Simulation summary

## α-cristobalite SiO2 cut along the (101) plane and hydroxylated to 4.9 Q³ Si–OH groups per nm², etch step (*O)3SiF + HF(g) + H2O(g) → (*O)2SiF2 + *OH + H2O(g) (HF breaking the Si-O back bond, with H2O as the proton's relay; biaxially strained by -4%), computational cell spanning 1.50 nm² in the surface plane
rev-vdW-DF2//r2SCAN+rVV10 results
remark: not checked against measurements; a better way to the gas may need less
energy required to desorb the volatile reaction product: 0.32 eV

## fluorine-terminated silicon (110) with one Si-F bond per top-layer atom, etch step (*Si)SiF3 + H2O(g) → *SiH + SiF3(OH)(g) (H2O breaking the last Si-Si back bond; once the site has reacted with 2 F2), computational cell spanning 1.25 nm² in the surface plane
HSE06-D3(BJ)//r2SCAN+rVV10 with a CCSD(T) cluster correction results
remark: r2SCAN+rVV10 missed its lab check on barriers
E_act (adsorbed reactants → TS): 0.98 eV
energy of the transition state with respect to the infinitely separated reactants: 0.77 eV